mBEEF run on Hf2ZrS4Se2, neutral Zr vacancy in a sheet, 36-atom cell, from the pure elements (remark: doubtful: it includes the strain energy of another functional's geometry) finished: formation energy E_f = 8.04 eV
PET-OMat-S (machine-learned potential) run on CoAl5 (space group I4/mcm, No. 140), Cu replacing Co, 1/4 substitution finished: substitution energy E_sub = 1.45 eV
HSE run on Zr4Co7Ge6 (space group Im-3m, No. 229) finished: density of states N(E) averaged over approximately E_F ± 0.4 eV = 0.453 states/eV per atom
BEEF-vdW run on Mg3Ta6O11 (space group P-3m1, No. 164), P replacing O (next to 4 Ta), 1/22 substitution (remark: doubtful: it includes the strain energy of another functional's geometry) finished: substitution energy E_sub = 5.97 eV
r²SCAN run on Pt2Cu3 (space group C2/m, No. 12), neutral B interstitial, cell size N_atoms = 30 finished: largest displacement of a host atom = 0.233 Å
RPA@r2SCAN run on Nb2Co2SiGe (space group P-4m2, No. 115) finished: energy of mixing ΔE_mix (reference states: NbCoGe and NbCoSi, both in space group F-43m) = -4.243 meV atom⁻¹
LDA run on Mg4IrNiIn2 (space group P-6m2, No. 187), Al replacing Mg (next to 3 In, 3 Ir, 4 Mg and 1 Ni), 25% Al doping finished: density of states N(E) averaged over approximately E_F ± 0.4 eV = 0.389 states/eV per atom
GGA-PBEsol run on Ba2S (space group P4/nmm, No. 129), neutral N interstitial, in the barium-rich limit, using a cell of 24 atoms finished: formation energy E_f = -1.52 eV
mTASK run on Ga5SbAs2Se3 (space group Pmm2, No. 25) finished: directional harmonic mean hole mass ⟨1/m_h*⟩⁻¹ = 0.213 m_e
r2SCAN+rVV10 run on InAlAsSb (space group P3m1, No. 156), Sn replacing In (next to 1 As and 3 Sb), 1/8 substitution (remark: doubtful) finished: substitution energy E_sub = 0.97 eV
r²SCAN run on ThPtAl (space group P-62m) finished: average volume per atom = 21.4 Å3/atom
LDA run on MgAg2GeSe4 (100) (space group I-4, No. 82), 5.9 Å thick layer (remark: doubtful: it includes the strain energy of another functional's geometry) finished: E_surf = 0.52 J m-2
r²SCAN run on Na4Al3GaP4H4 (space group Cm, No. 8) finished: CBM effective mass = 0.38 m_e
mBEEF run on TaNb3C5 (space group Cm, No. 8) finished: density of states N(E) averaged over approximately E_F ± 0.4 eV = 0.367 states/eV per atom
TPSS run on wolframite InTaO4 (001), 10.3 Å thick layer finished: CBM depth below vacuum = 3.76 eV
B3LYP run on Sr3ScRhO6 (space group R-3c, No. 167) finished: calculated largest gap near E_F = 4.510 eV, calculated E_LUMO − E_HOMO = 4.510 eV
HSE run on La3Ga3Ge (space group Imm2) (remark: doubtful: it includes the strain energy of another functional's geometry) finished: formation enthalpy = -0.81 eV/atom
HSE run on ScIrRh6 (space group Fm-3m, No. 225), neutral antisite Ir on the Rh sublattice, 32-atom cell, μ_i = μ_i(pure element) (remark: doubtful: it includes the strain energy of another functional's geometry) finished: formation energy E_f = 0.00 eV
evGW@r2SCAN run on K2TlInAu4I8 (space group P222, No. 16) (remark: doubtful: the step to a band edge, which was taken from another method's bands, may not hold here) finished: calculated energy gap = 4.17 eV
r2SCAN+SOC run on Ta2TiC2Si (space group I4mm) finished: density of states N(E) averaged over approximately E_F ± 0.4 eV = 0.280 states/eV per atom
GGA-PBEsol run on Sc4IrZn3 (space group P4/mmm, No. 123), Ta replacing Sc, 1/16 substitution finished: density of states N(E) averaged over approximately E_F ± 0.4 eV = 0.626 states/eV per atom
r²SCAN run on HfIrAl2 (010) (space group Cmcm, No. 63), 9.6 Å thick layer finished: E_surf = 1.99 J m-2
HISS run on FeCo4Ge (space group C2/m), (100) surface, 14.9 Å film (remark: doubtful: the cells may be in different spin or electronic states, so their differences needn't come from the stated change) finished: electron work function = 4.03 eV
PET-OMat-S (machine-learned potential) run on V6RuPd (space group Pm-3, No. 200), neutral Ru-site vacancy, 32-atom cell, μ_i = μ_i(pure element) finished: formation energy E_f = 3.57 eV